Relaxed structures from a DFT study of Zn substituting for Al at the (211) twin boundary in θ-CuAl2

They can include metastable forms and reference structures, such as a clean host or a free molecule. Learned potentials proposed many of the starting structures, and made any amorphous part.

A slab (Al95Cu48Zn), relaxed in r2SCAN with the first 24 atoms held:
144
Lattice="6.8402 -4.8015 0 1.689 9.603 0 0 0 39.64" pbc="T T F"
Cu 1.571 2.317 17.955
Cu 2.416 7.118 17.955
Al 5.417 0.649 18.338
Al 6.262 5.45 18.338
Al 0.703 0.057 18.611
Al 1.547 4.858 18.611
Al 2.96 -1.743 18.666
Al 3.805 3.059 18.666
Al 6.166 -2.003 18.966
Al 7.01 2.799 18.966
Cu 3.075 0.682 19.226
Cu 3.92 5.484 19.226
Cu 1.445 2.041 20.403
Cu 2.289 6.843 20.403
Al 4.431 -0.789 20.708
Al 5.276 4.013 20.708
Al 5.963 -3.666 20.989
Al 6.808 1.135 20.989
Al 1.511 -0.405 21.178
Al 2.356 4.396 21.178
Al 3.778 1.839 21.382
Al 4.623 6.64 21.382
Cu 6.763 -1.296 21.505
Cu 7.607 3.505 21.505
Cu 6.272 -1.975 6.478
Cu 7.116 2.826 6.477
Al 3.36 1.127 6.885
Al 4.204 5.928 6.885
Al 6.203 0.475 6.981
Al 7.048 5.276 6.982
Al 1.706 3.534 7.053
Al 2.551 8.335 7.053
Al 4.052 -1.525 7.245
Al 4.896 3.277 7.245
Cu 0.912 1.219 7.473
Cu 1.756 6.02 7.472
Cu 2.39 -0.259 8.72
Cu 3.234 4.543 8.72
Al 6.266 -2.083 8.968
Al 7.11 2.719 8.968
Al 4.765 0.567 9.3
Al 5.609 5.369 9.3
Al 2.396 2.202 9.425
Al 3.24 7.003 9.425
Al 0.068 0.074 9.654
Al 0.913 4.876 9.654
Cu 3.916 -1.747 9.847
Cu 4.76 3.054 9.847
Cu 5.396 -3.219 11.071
Cu 6.24 1.582 11.071
Al 2.409 -0.238 11.269
Al 3.253 4.563 11.269
Al 0.891 2.425 11.591
Al 1.736 7.227 11.591
Al 5.387 -0.747 11.686
Al 6.231 4.054 11.685
Al 3.902 1.904 11.992
Al 4.747 6.705 11.992
Cu 0.053 0.095 12.217
Cu 0.897 4.896 12.217
Cu 2.396 3.426 13.382
Cu 3.241 8.227 13.382
Al 5.398 -3.162 13.615
Al 6.243 1.64 13.615
Al 3.895 -0.515 13.931
Al 4.74 4.286 13.93
Al 1.565 1.103 13.999
Al 2.409 5.904 13.999
Al 6.888 -1.027 14.344
Al 7.732 3.774 14.344
Cu 3.903 1.956 14.552
Cu 4.747 6.757 14.552
Cu 5.386 0.509 15.748
Cu 6.231 5.31 15.748
Al 2.401 3.474 15.912
Al 3.245 8.275 15.912
Al 6.879 -3.412 16.192
Al 7.723 1.389 16.192
Al 4.512 -1.815 16.405
Al 5.357 2.987 16.405
Al 3.059 0.781 16.673
Al 3.904 5.582 16.673
Cu 6.893 -0.93 16.895
Cu 7.738 3.871 16.895
Cu 5.306 0.254 22.737
Cu 6.151 5.055 22.738
Al 1.436 2.01 22.946
Al 2.281 6.812 22.947
Al 5.288 -2.233 23.384
Al 2.982 -0.617 23.353
Al 6.132 2.569 23.384
Al 3.826 4.185 23.354
Al 7.614 -0.13 23.69
Al 8.459 4.67 23.69
Cu 3.783 1.709 23.923
Cu 4.628 6.512 23.922
Cu 2.274 3.171 25.082
Cu 3.119 7.973 25.083
Al 5.28 0.17 25.291
Al 6.125 4.973 25.291
Al 6.773 -2.483 25.612
Al 7.622 2.319 25.614
Al 2.278 0.706 25.732
Al 3.126 5.506 25.736
Al 3.784 -1.958 26.031
Al 4.629 2.848 26.027
Cu 7.62 -0.155 26.241
Cu 8.464 4.645 26.243
Cu 5.28 -3.496 27.422
Cu 6.125 1.313 27.417
Al 2.282 3.125 27.645
Al 3.125 7.923 27.647
Al 3.777 0.457 27.945
Al 6.102 -1.161 28.025
Al 6.956 3.642 28.041
Al 4.614 5.269 27.968
Al 0.788 0.977 28.374
Al 1.633 5.779 28.371
Cu 3.777 -2.013 28.574
Cu 4.624 2.805 28.567
Cu 2.292 -0.539 29.791
Cu 3.13 4.266 29.804
Al 5.308 -3.509 29.996
Al 6.136 1.3 29.982
Al 0.759 3.43 30.18
Al 1.612 8.232 30.208
Al 3.158 1.76 30.288
Al 3.989 6.58 30.346
Al 4.652 -0.873 30.668
Al 5.474 3.951 30.689
Cu 0.797 0.974 30.94
Cu 1.609 5.768 30.918
Cu 6.182 -2.351 32.187
Cu 6.967 2.449 32.162
Al 2.444 -0.279 32.395
Zn 3.313 4.68 32.476
Al 6.945 -0.027 32.606
Al 4.598 1.685 32.623
Al 1.882 2.505 32.638
Al 7.775 4.76 32.585
Al 5.452 6.506 32.681
Al 2.562 7.192 32.753
Cu 4.665 -0.752 33.15
Cu 5.503 4.052 33.181

A slab (Al95Cu48Zn), relaxed in r2SCAN with the first 24 atoms held:
144
Lattice="6.8402 -4.8015 0 1.689 9.603 0 0 0 39.64" pbc="T T F"
Cu 1.571 2.317 17.955
Cu 2.416 7.118 17.955
Al 5.417 0.649 18.338
Al 6.262 5.45 18.338
Al 0.703 0.057 18.611
Al 1.547 4.858 18.611
Al 2.96 -1.743 18.666
Al 3.805 3.059 18.666
Al 6.166 -2.003 18.966
Al 7.01 2.799 18.966
Cu 3.075 0.682 19.226
Cu 3.92 5.484 19.226
Cu 1.445 2.041 20.403
Cu 2.289 6.843 20.403
Al 4.431 -0.789 20.708
Al 5.276 4.013 20.708
Al 5.963 -3.666 20.989
Al 6.808 1.135 20.989
Al 1.511 -0.405 21.178
Al 2.356 4.396 21.178
Al 3.778 1.839 21.382
Al 4.623 6.64 21.382
Cu 6.763 -1.296 21.505
Cu 7.607 3.505 21.505
Cu 6.272 -1.975 6.477
Cu 7.116 2.826 6.477
Al 3.359 1.127 6.885
Al 4.204 5.928 6.885
Al 6.203 0.475 6.981
Al 7.047 5.276 6.982
Al 1.706 3.533 7.053
Al 2.549 8.335 7.054
Al 4.052 -1.525 7.245
Al 4.896 3.276 7.245
Cu 0.911 1.219 7.472
Cu 1.756 6.02 7.472
Cu 2.389 -0.259 8.72
Cu 3.234 4.542 8.72
Al 6.266 -2.083 8.968
Al 7.11 2.718 8.968
Al 4.765 0.567 9.3
Al 5.609 5.369 9.301
Al 2.395 2.201 9.425
Al 3.24 7.003 9.425
Al 0.068 0.074 9.654
Al 0.913 4.875 9.654
Cu 3.915 -1.747 9.847
Cu 4.76 3.054 9.847
Cu 5.395 -3.219 11.071
Cu 6.24 1.582 11.071
Al 2.408 -0.238 11.268
Al 3.253 4.564 11.269
Al 0.891 2.425 11.591
Al 1.736 7.226 11.591
Al 5.386 -0.747 11.686
Al 6.231 4.054 11.686
Al 3.902 1.904 11.992
Al 4.747 6.706 11.992
Cu 0.053 0.095 12.217
Cu 0.897 4.896 12.217
Cu 2.396 3.426 13.382
Cu 3.241 8.227 13.382
Al 5.398 -3.162 13.615
Al 6.242 1.64 13.615
Al 3.895 -0.515 13.931
Al 4.739 4.286 13.93
Al 1.565 1.103 13.999
Al 2.409 5.904 13.999
Al 6.888 -1.028 14.344
Al 7.732 3.774 14.344
Cu 3.902 1.956 14.552
Cu 4.747 6.757 14.552
Cu 5.386 0.509 15.748
Cu 6.231 5.31 15.748
Al 2.401 3.474 15.912
Al 3.245 8.275 15.912
Al 6.879 -3.412 16.192
Al 7.723 1.389 16.192
Al 4.513 -1.815 16.406
Al 5.357 2.987 16.405
Al 3.059 0.781 16.673
Al 3.904 5.582 16.673
Cu 6.894 -0.931 16.895
Cu 7.739 3.871 16.895
Cu 5.306 0.255 22.737
Cu 6.151 5.056 22.738
Al 1.436 2.012 22.946
Al 2.281 6.813 22.947
Al 5.289 -2.232 23.384
Al 2.983 -0.616 23.354
Al 6.132 2.57 23.384
Al 3.826 4.186 23.353
Al 7.615 -0.129 23.69
Al 8.46 4.673 23.689
Cu 3.783 1.712 23.921
Cu 4.629 6.512 23.923
Cu 2.276 3.174 25.082
Cu 3.117 7.976 25.078
Al 5.282 0.173 25.291
Al 6.125 4.974 25.293
Al 6.776 -2.478 25.613
Al 7.621 2.322 25.612
Al 2.282 0.707 25.735
Al 3.125 5.51 25.735
Al 3.784 -1.951 26.026
Al 4.628 2.849 26.028
Cu 7.622 -0.155 26.242
Cu 8.466 4.649 26.243
Cu 5.281 -3.487 27.419
Cu 6.123 1.314 27.415
Al 2.284 3.13 27.648
Al 3.127 7.931 27.644
Al 6.113 -1.155 28.041
Al 3.773 0.471 27.955
Al 6.958 3.644 28.038
Al 4.619 5.272 27.962
Al 0.794 0.987 28.365
Al 1.636 5.788 28.366
Cu 3.777 -2.001 28.567
Cu 4.623 2.802 28.574
Cu 2.298 -0.523 29.794
Cu 3.14 4.278 29.799
Al 5.296 -3.506 29.986
Al 6.144 1.293 29.972
Al 0.774 3.434 30.211
Al 1.616 8.233 30.209
Al 3.146 1.787 30.328
Al 3.987 6.594 30.331
Al 4.651 -0.863 30.662
Al 5.494 3.939 30.671
Cu 0.779 0.971 30.915
Cu 1.613 5.774 30.921
Cu 6.146 -2.35 32.167
Cu 6.967 2.455 32.17
Al 2.44 -0.277 32.399
Al 3.283 4.53 32.394
Al 6.906 -0.014 32.588
Al 7.802 4.765 32.596
Al 5.427 6.526 32.649
Zn 4.579 1.702 32.681
Al 1.761 2.375 32.742
Al 2.576 7.173 32.747
Cu 4.649 -0.757 33.159
Cu 5.514 4.094 33.151

A slab (Al95Cu48Zn), relaxed in r2SCAN with the first 24 atoms held:
144
Lattice="6.8402 -4.8015 0 1.689 9.603 0 0 0 39.64" pbc="T T F"
Cu 1.571 2.317 17.955
Cu 2.416 7.118 17.955
Al 5.417 0.649 18.338
Al 6.262 5.45 18.338
Al 0.703 0.057 18.611
Al 1.547 4.858 18.611
Al 2.96 -1.743 18.666
Al 3.805 3.059 18.666
Al 6.166 -2.003 18.966
Al 7.01 2.799 18.966
Cu 3.075 0.682 19.226
Cu 3.92 5.484 19.226
Cu 1.445 2.041 20.403
Cu 2.289 6.843 20.403
Al 4.431 -0.789 20.708
Al 5.276 4.013 20.708
Al 5.963 -3.666 20.989
Al 6.808 1.135 20.989
Al 1.511 -0.405 21.178
Al 2.356 4.396 21.178
Al 3.778 1.839 21.382
Al 4.623 6.64 21.382
Cu 6.763 -1.296 21.505
Cu 7.607 3.505 21.505
Cu 6.272 -1.969 6.475
Cu 7.117 2.832 6.475
Al 3.359 1.132 6.882
Al 4.204 5.934 6.883
Al 6.203 0.481 6.979
Al 7.048 5.282 6.98
Al 1.706 3.539 7.051
Al 2.55 8.341 7.051
Al 4.051 -1.519 7.243
Al 4.896 3.281 7.243
Cu 0.911 1.224 7.47
Cu 1.756 6.026 7.47
Cu 2.39 -0.254 8.718
Cu 3.234 4.548 8.718
Al 6.266 -2.078 8.966
Al 7.11 2.724 8.966
Al 4.765 0.572 9.298
Al 5.609 5.374 9.299
Al 2.396 2.207 9.422
Al 3.24 7.008 9.422
Al 0.069 0.079 9.652
Al 0.913 4.881 9.652
Cu 3.916 -1.743 9.845
Cu 4.76 3.059 9.845
Cu 5.396 -3.214 11.07
Cu 6.24 1.587 11.069
Al 2.409 -0.234 11.267
Al 3.253 4.567 11.267
Al 0.892 2.429 11.589
Al 1.736 7.23 11.589
Al 5.387 -0.743 11.684
Al 6.231 4.059 11.683
Al 3.903 1.908 11.99
Al 4.748 6.71 11.99
Cu 0.053 0.098 12.215
Cu 0.898 4.9 12.216
Cu 2.397 3.429 13.381
Cu 3.241 8.231 13.38
Al 5.398 -3.159 13.614
Al 6.243 1.643 13.614
Al 3.895 -0.513 13.93
Al 4.74 4.289 13.929
Al 1.565 1.106 13.998
Al 2.41 5.907 13.998
Al 6.889 -1.025 14.343
Al 7.733 3.777 14.343
Cu 3.903 1.958 14.55
Cu 4.747 6.76 14.551
Cu 5.387 0.511 15.748
Cu 6.231 5.312 15.747
Al 2.401 3.475 15.912
Al 3.245 8.276 15.911
Al 6.879 -3.412 16.192
Al 7.724 1.39 16.192
Al 4.512 -1.813 16.405
Al 5.357 2.988 16.405
Al 3.059 0.782 16.672
Al 3.904 5.583 16.672
Cu 6.893 -0.93 16.895
Cu 7.738 3.872 16.895
Cu 5.305 0.257 22.737
Cu 6.15 5.056 22.739
Al 1.436 2.012 22.947
Al 2.281 6.814 22.947
Al 5.288 -2.231 23.386
Al 2.982 -0.615 23.354
Al 6.131 2.571 23.384
Al 3.824 4.187 23.355
Al 7.614 -0.129 23.692
Al 8.459 4.673 23.69
Cu 3.782 1.712 23.925
Cu 4.627 6.514 23.923
Cu 2.274 3.173 25.087
Cu 3.119 7.978 25.081
Al 5.282 0.172 25.291
Al 6.125 4.975 25.292
Al 6.771 -2.473 25.618
Al 7.62 2.321 25.614
Al 2.281 0.709 25.74
Al 3.122 5.512 25.735
Al 3.787 -1.952 26.027
Al 4.63 2.848 26.029
Cu 7.618 -0.154 26.244
Cu 8.464 4.649 26.243
Cu 5.282 -3.488 27.418
Cu 6.125 1.309 27.42
Al 3.129 7.926 27.642
Al 2.28 3.13 27.653
Al 3.781 0.463 27.96
Al 6.954 3.643 28.036
Al 4.619 5.273 27.961
Al 6.128 -1.161 28.06
Al 0.784 0.98 28.373
Al 1.636 5.781 28.371
Cu 3.781 -2.002 28.565
Cu 4.617 2.799 28.565
Cu 2.292 -0.53 29.788
Cu 3.152 4.283 29.798
Al 5.292 -3.513 29.983
Al 6.143 1.284 29.972
Zn 0.79 3.394 30.181
Al 1.615 8.221 30.201
Al 3.135 1.785 30.313
Al 3.998 6.592 30.337
Al 4.646 -0.873 30.661
Al 5.493 3.932 30.665
Cu 0.759 0.945 30.924
Cu 1.628 5.769 30.917
Cu 6.115 -2.381 32.174
Cu 6.973 2.426 32.157
Al 2.428 -0.286 32.385
Al 3.297 4.536 32.403
Al 6.911 -0.062 32.536
Al 4.575 1.698 32.645
Al 7.781 4.739 32.592
Al 1.736 2.403 32.677
Al 5.43 6.495 32.666
Al 2.585 7.167 32.748
Cu 4.643 -0.75 33.148
Cu 5.508 4.04 33.158

A slab (Al95Cu48Zn), relaxed in r2SCAN with the first 24 atoms held:
144
Lattice="6.8402 -4.8015 0 1.689 9.603 0 0 0 39.64" pbc="T T F"
Cu 1.571 2.317 17.955
Cu 2.416 7.118 17.955
Al 5.417 0.649 18.338
Al 6.262 5.45 18.338
Al 0.703 0.057 18.611
Al 1.547 4.858 18.611
Al 2.96 -1.743 18.666
Al 3.805 3.059 18.666
Al 6.166 -2.003 18.966
Al 7.01 2.799 18.966
Cu 3.075 0.682 19.226
Cu 3.92 5.484 19.226
Cu 1.445 2.041 20.403
Cu 2.289 6.843 20.403
Al 4.431 -0.789 20.708
Al 5.276 4.013 20.708
Al 5.963 -3.666 20.989
Al 6.808 1.135 20.989
Al 1.511 -0.405 21.178
Al 2.356 4.396 21.178
Al 3.778 1.839 21.382
Al 4.623 6.64 21.382
Cu 6.763 -1.296 21.505
Cu 7.607 3.505 21.505
Cu 6.271 -1.975 6.477
Cu 7.115 2.827 6.477
Al 3.358 1.127 6.884
Al 4.203 5.929 6.885
Al 6.202 0.475 6.981
Al 7.047 5.277 6.982
Al 1.705 3.534 7.053
Al 2.549 8.335 7.054
Al 4.051 -1.525 7.245
Al 4.895 3.276 7.245
Cu 0.911 1.219 7.472
Cu 1.755 6.02 7.472
Cu 2.389 -0.259 8.72
Cu 3.233 4.543 8.72
Al 6.265 -2.082 8.968
Al 7.11 2.719 8.968
Al 4.764 0.568 9.3
Al 5.609 5.369 9.301
Al 2.395 2.202 9.424
Al 3.24 7.003 9.425
Al 0.068 0.074 9.654
Al 0.912 4.876 9.654
Cu 3.915 -1.747 9.847
Cu 4.76 3.054 9.847
Cu 5.395 -3.219 11.071
Cu 6.24 1.583 11.071
Al 2.408 -0.238 11.269
Al 3.253 4.564 11.269
Al 0.891 2.425 11.59
Al 1.736 7.227 11.59
Al 5.386 -0.747 11.686
Al 6.231 4.054 11.685
Al 3.902 1.904 11.992
Al 4.747 6.706 11.992
Cu 0.053 0.095 12.217
Cu 0.897 4.896 12.217
Cu 2.396 3.426 13.382
Cu 3.241 8.227 13.382
Al 5.398 -3.161 13.615
Al 6.242 1.64 13.615
Al 3.895 -0.515 13.931
Al 4.739 4.286 13.93
Al 1.565 1.103 13.999
Al 2.409 5.904 13.999
Al 6.888 -1.028 14.344
Al 7.732 3.774 14.344
Cu 3.902 1.956 14.552
Cu 4.747 6.758 14.552
Cu 5.386 0.509 15.748
Cu 6.231 5.31 15.748
Al 2.401 3.474 15.912
Al 3.245 8.275 15.912
Al 6.879 -3.412 16.192
Al 7.723 1.389 16.192
Al 4.513 -1.815 16.406
Al 5.357 2.987 16.405
Al 3.059 0.781 16.673
Al 3.903 5.582 16.673
Cu 6.894 -0.931 16.895
Cu 7.738 3.871 16.896
Cu 5.306 0.255 22.737
Cu 6.151 5.055 22.738
Al 1.437 2.011 22.946
Al 2.282 6.813 22.947
Al 5.288 -2.232 23.384
Al 2.982 -0.615 23.355
Al 6.131 2.57 23.384
Al 3.825 4.185 23.354
Al 7.615 -0.131 23.69
Al 8.459 4.672 23.688
Cu 3.782 1.711 23.923
Cu 4.628 6.512 23.922
Cu 2.276 3.172 25.085
Cu 3.119 7.976 25.08
Al 5.281 0.174 25.291
Al 6.124 4.973 25.291
Al 6.778 -2.48 25.613
Al 7.621 2.321 25.612
Al 2.291 0.706 25.747
Al 3.124 5.511 25.734
Al 3.786 -1.95 26.025
Al 4.629 2.846 26.029
Cu 7.622 -0.154 26.241
Cu 8.466 4.648 26.239
Cu 5.282 -3.488 27.413
Cu 6.125 1.313 27.416
Al 3.13 7.927 27.642
Al 2.29 3.126 27.653
Al 6.109 -1.155 28.029
Al 3.772 0.485 27.985
Al 6.958 3.645 28.035
Al 4.621 5.274 27.961
Al 0.792 0.976 28.364
Al 1.638 5.779 28.366
Cu 3.779 -1.999 28.562
Cu 4.631 2.814 28.564
Cu 2.287 -0.544 29.793
Cu 3.15 4.278 29.803
Al 5.302 -3.501 29.975
Al 6.141 1.299 29.971
Al 0.779 3.422 30.186
Al 1.62 8.223 30.199
Zn 3.119 1.787 30.297
Al 4.001 6.588 30.337
Al 4.652 -0.859 30.654
Al 5.502 3.948 30.657
Cu 0.767 0.953 30.911
Cu 1.622 5.767 30.914
Cu 6.152 -2.356 32.154
Cu 6.982 2.441 32.155
Al 2.446 -0.277 32.377
Al 3.3 4.555 32.41
Al 6.938 -0.041 32.579
Al 4.594 1.699 32.615
Al 7.787 4.756 32.583
Al 1.784 2.384 32.682
Al 5.45 6.507 32.651
Al 2.59 7.178 32.746
Cu 4.662 -0.743 33.136
Cu 5.513 4.051 33.148
